Calculated properties

Pb3MgSe4 [R-3m], -1.5% uniaxial strain along [1-100]; r2SCAN; m_e*: 0.24 m₀
trigonal LiScSe₂ [P3m1]; TASK; m_e*: 0.92 m₀